DFT results

r2SCAN+rVV10 predicts that VNb$_{2}$Te$_{4}$Se$_{2}$ (P3m1) has a crystallographic density D$_{x}$ of 6.45 g/cm3. r2SCAN meta-GGA predicts that Al$_{2}$Ga$_{8}$Ag (P4/mmm) has a crystallographic density D$_{x}$ of 6.11 g/cm3. r2SCAN meta-GGA gives AgSrSbS$_{3}$ (P2$_{1}$/m) a crystallographic density D$_{x}$ of 4.72 g/cm3. r2SCAN meta-GGA predicts that InAuMg$_{2}$S$_{4}$ (I-42m) has a crystallographic density D$_{x}$ of 4.34 g/cm3. r2SCAN meta-GGA predicts that Cu$_{4}$La$_{3}$P$_{4}$ (Immm) has a crystallographic density D$_{x}$ of 6.57 g/cm3. r2SCAN meta-GGA gives LaAuPb (P63/mmc) a crystallographic density D$_{x}$ of 10.8 g/cm3. r2SCAN+rVV10 predicts that C$_{8}$H$_{7}$CuO$_{2}$S (Pc) has a crystallographic density D$_{x}$ of 2.04 g/cm3. r2SCAN meta-GGA gives MgSr$_{4}$Ba$_{3}$ (P4/mmm) a crystallographic density D$_{x}$ of 2.93 g/cm3. r2SCAN meta-GGA predicts that Sr2NiPd3Sn4 (P-4m2) has a crystallographic density D$_{x}$ of 7.51 g/cm3. r2SCAN+U predicts that MoNdBa$_{2}$O$_{6}$ (C2/m) has a crystallographic density D$_{x}$ of 6.48 g/cm3. r2SCAN meta-GGA predicts that ZnFe$_{2}$Sc$_{8}$ (Imm2) has a crystallographic density D$_{x}$ of 3.94 g/cm3. r2SCAN meta-GGA predicts that Ba3Pt2ZrO9 (P63/mmc) has a crystallographic density D$_{x}$ of 8.02 g/cm3. In experiments on MnBaS2 (SrZnO2 type, Pnma), the density is 4.19 g/cm³ (X-ray diffraction). r2SCAN+rVV10 gives MnBaS$_{2}$ (P4/nmm) (remark: elastically unstable) a crystallographic density D$_{x}$ of 4.35 g/cm3. r2SCAN+U predicts that beta-MnNa$_{2}$P$_{2}$O$_{7}$ has a crystallographic density D$_{x}$ of 3.01 g/cm3. r2SCAN meta-GGA predicts that GaCr4S8 (F-43m) has a crystallographic density D$_{x}$ of 3.68 g/cm3. r2SCAN meta-GGA predicts that LiLaSn2 (Cmcm) has a crystallographic density D$_{x}$ of 6.29 g/cm3. r2SCAN meta-GGA gives Cu$_{3}$Sr$_{2}$As$_{4}$ (P-4m2) a crystallographic density D$_{x}$ of 6.09 g/cm3. r2SCAN meta-GGA gives BiSrBaSbO$_{6}$ (R3) a crystallographic density D$_{x}$ of 7.08 g/cm3. r2SCAN+rVV10 predicts that Sb$_{17}$S$_{27}$ (P1) has a crystallographic density D$_{x}$ of 4.48 g/cm3. r2SCAN meta-GGA gives Ti$_{2}$CaO$_{5}$ (C2) a crystallographic density D$_{x}$ of 3.77 g/cm3. r2SCAN meta-GGA gives Pt$_{2}$BaSi (Pnma) a crystallographic density D$_{x}$ of 10.2 g/cm3. r2SCAN meta-GGA gives GaZn$_{4}$Ca$_{2}$Si$_{3}$ (P-4m2) a crystallographic density D$_{x}$ of 4.57 g/cm3. r2SCAN meta-GGA predicts that Co$_{5}$Mn (P-62m) has a crystallographic density D$_{x}$ of 8.60 g/cm3. r2SCAN meta-GGA gives BaPd2GaSn (P4/nmm) a crystallographic density D$_{x}$ of 7.76 g/cm3.